Calculated properties

| Formula | Symmetry | measured | Theory | Remark | Result |
|---|---|---|---|---|---|
| ZnMn2Se3 | Imm2 | - | r2SCAN | - | V/N 24.2 Å³ per atom |
| MgNi2Sb2 | P3m1 | - | the learned potential PET-OMATPES, at its own relaxed structure and not DFT's | - | equilibrium volume predicted by a machine-learned interatomic potential 17.82 Å³ per atom; MLIP formation energy of the MLIP-relaxed structure -0.174 eV per atom; energy above hull after MLIP-only relaxation 193 meV/atom |
| Tl2Cu3Pd2PtO8 | C2/c | - | a study of an altermagnet's splitting in HSE06 (with r2SCAN+rVV10's k-mesh correction) | from a coarse k-mesh | average altermagnetic splitting ⟨ΔE⟩ from HSE06 0.112 eV |
| Ca3Ru2Tc2O12 | P1 | - | r2SCAN | - | E_form -2.05 eV per atom |
| SiPN | Pm | - | HSEsol | - | net spin moment 0.00 Bohr magnetons per atom |
| MnSb2F12 | P-1 | - | r2SCAN+rVV10 | - | net spin moment 0.00 Bohr magnetons per atom |
| CsCrH3 | P3121 | - | r2SCAN | - | net spin moment 0.80 Bohr magnetons per atom |
| CaAc2S4 | I-42d | - | HSE06 | - | calculated VBM–CBM gap 3.28 eV |
| Li2Si3C3 | P3m1 | - | r2SCAN | - | mass per unit volume 2.32 g cm⁻³; E_coh 5.17 eV per atom |
| Eu2MoO4S2 | I-42m | - | r2SCAN | - | E_form -2.22 eV per atom |
| double perovskite Sr2InTaO6 | - | - | r2SCAN | - | mass per unit volume 6.94 g cm⁻³; energy above the lowest-energy combination of other phases 65 meV/atom; E_coh 6.01 eV per atom |
| tetragonal spinel copper manganite | - | CuMn2O4 (Fd-3m): density = 5.01 g/cm³ | r2SCAN | - | mass per unit volume 5.50 g cm⁻³; energy above the lowest-energy combination of other phases 23 meV/atom; E_coh 4.81 eV per atom; DOS at the Fermi level 0.47 per eV per atom |